Simulation summary

Within MACE-MPA-0 (machine-learned potential), CGeSi₂Sn (No. 8) is found to have an atomic volume of 18.4 Å3/atom.
MoSSe₄Te₃TiW₂ (No. 6) was studied in PBE+D3(BJ) (remark: doubtful: the cell and its end members may not have kept one structure), where its W₃MoSe₄Te₃S–Ti₃MoSe₄Te₃S mixing energy (Pm endmembers as reference) equals 17.35 meV per atom.